DFT results

- VMn (space group Pm-3m), (110) surface, 10.2 Å film: WC (remark: doubtful) density of states within about 0.2 eV of the Fermi energy 0.925 states/eV per atom
- ZnSiSb2 (space group R3m), (11-20) surface, 6.4 Å film: r2SCAN+SOC density of states within about 0.2 eV of the Fermi energy 0.483 states/eV per atom
- LiNiCdIn (110) (space group F-43m), t_film = 9.0 Å: PW91 density of states within about 0.2 eV of the Fermi energy 0.441 states/eV per atom
- ε-Au₃In (100), t_film = 7.1 Å: DFT (PBE) density of states within about 0.2 eV of the Fermi energy 0.435 states/eV per atom
- alpha-Ta₂C (11-20) (space group P-3m1), t_film = 7.7 Å: DFT (PBEsol) density of states within about 0.2 eV of the Fermi energy 0.630 states/eV per atom
- BaSi2 (space group P6/mmm), (11-20) surface, 4.1 Å film: DFT (PBEsol) density of states within about 0.2 eV of the Fermi energy 0.476 states/eV per atom
- Fe₂Co₂Ni (space group C2/m): DFT (PBE) density of states within about 0.2 eV of the Fermi energy 0.937 states/eV per atom, near-EF spin polarization -64.50 %, largest single-site spin moment (m_max) 2.599 Bohr magnetons
- RhCo (10-10) (space group R-3m), t_film = 4.5 Å: DFT-LDA density of states within about 0.2 eV of the Fermi energy 1.677 states/eV per atom, near-EF spin polarization -14.86 %, largest single-site spin moment (m_max) 1.850 Bohr magnetons
- AuGa (001) (space group Pnma), t_film = 6.3 Å: rVV10 density of states within about 0.2 eV of the Fermi energy 0.345 states/eV per atom
- NbWSi4 (space group Cmmm), (100) surface, 4.6 Å film: vdW-DF-cx (remark: doubtful) density of states within about 0.2 eV of the Fermi energy 0.709 states/eV per atom
- Ag (001) (space group Fm-3m), t_film = 4.1 Å: DFT-LDA density of states within about 0.2 eV of the Fermi energy 0.327 states/eV per atom
- Fe₃MnPtNi (110) (space group P4mm), t_film = 3.6 Å: r2SCAN meta-GGA density of states within about 0.2 eV of the Fermi energy 0.834 states/eV per atom, near-EF spin polarization -68.54 %, largest single-site spin moment (m_max) 3.888 Bohr magnetons